Computed values

At the DFT (r2SCAN) level, tetragonal Co4Si (space group I4/m) shows a field gradient Vzz (Co) of 1.11 ×10²¹ V/m², a field gradient's asymmetry (Co) of 0.28, a quadrupole coupling size (Co) of 11.3 MHz, a highest NQR line (Co) of 2.40 MHz, a field gradient Vzz (Si) of 0.49 ×10²¹ V/m² and a field gradient's asymmetry (Si) of 0.00.
According to DFT (r2SCAN), tetragonal Ga3Rh2Mn (space group P4/mmm) has a field gradient Vzz (Mn) of 3.37 ×10²¹ V/m², a field gradient's asymmetry (Mn) of 0.00, a quadrupole coupling size (Mn) of 26.9 MHz, a highest NQR line (Mn) of 8.07 MHz, a field gradient Vzz (Rh) of 3.19 ×10²¹ V/m² and a field gradient's asymmetry (Rh) of 0.00.